First-principles data

Crystal  Symmetry  Case  Method  Remark  net spin magnetisation per cell [μ_B]  Maximum spin magnetic moment on a single atom [μ_B]
K4Ta3BiO12 (potassium tantalum bismuth oxide)  Im-3m, #229  neutral tantalum vacancy defect, periodic cell with 40 atoms  MGGAC  doubtful: the moment doesn't fit the electron count, so bands are partly filled on this k-mesh  4.769  0.571
SrS2O6  -  chlorine atom occupying a sulfur lattice site in a sheet, 25% Cl-doped  PBEsol  -  1  0.162
Mg3Zn4S2Se5  R3m, #160  neutral magnesium vacancy defect (next to 1 S and 3 Se), periodic cell with 42 atoms  PBEsol  doubtful: the moment doesn't fit the electron count, so bands are partly filled on this k-mesh  0.882  0.111
NaAlP2S6  Fdd2, #43  bromine atom occupying a sulfur lattice site (site 2 of 3), 1-in-24 replacement  r²SCAN+D4  -  1  0.227